Simulation summary

When Ba₃AuAg₃ (space group C2/m) is calculated with SevenNet-0 (machine-learned potential) (remark: without LO-TO splitting), the highest zone-center phonon is 129 cm⁻¹.
We ran SevenNet-l3i5 (machine-learned potential) on TiV₂Si₆ (space group C222) (remark: without LO-TO splitting) and found that its highest zone-center phonon is 404 cm⁻¹.
We ran PET-MAD-S 1.6 (machine-learned potential) on Ta₂NbRu₃ (space group P4/mmm) (remark: without LO-TO splitting) and found that its highest zone-center phonon is 177 cm⁻¹.
We ran PET-OMat-S+D3(BJ) (machine-learned potential) on Hf2SSe3 (space group P2/m) (remark: without LO-TO splitting) and found that its highest zone-center phonon is 293 cm⁻¹.
When V₃Cr₂ (space group I4/mmm) is calculated with SevenNet-0 (machine-learned potential) (remark: without LO-TO splitting), the highest zone-center phonon is 258 cm⁻¹.
When Fe2Pt4Ni3 (space group C2/m) is calculated with PET-OMat-S (machine-learned potential) (remark: without LO-TO splitting), the highest zone-center phonon is 252 cm⁻¹.
When MgNb2Rh3 (space group P4/mmm) is calculated with DFT (PBEsol) (remark: without LO-TO splitting), the highest zone-center phonon is 297 cm⁻¹.
When CoNiCu₄ (space group P3m1) is calculated with PET-OMat-S (machine-learned potential) (remark: without LO-TO splitting), the highest zone-center phonon is 281 cm⁻¹.
When Ba₂SrSb₂ (space group P3̄m1) is calculated with SevenNet-0 (machine-learned potential) (remark: without LO-TO splitting), the highest zone-center phonon is 76 cm⁻¹.
When ordered Cs₀.₅Rb₀.₅CdP (space group P3̄m1) is calculated with DFT (LDA) (remark: without LO-TO splitting), the highest zone-center phonon is 291 cm⁻¹.
We ran BEEF-vdW on Zr₂PS₂ (space group R3̄m) (remark: without LO-TO splitting) and found that its highest zone-center phonon is 379 cm⁻¹.
When Au3Ag4Sn2 (space group C2/m) is calculated with DFT (PBEsol) (remark: without LO-TO splitting), the highest zone-center phonon is 142 cm⁻¹.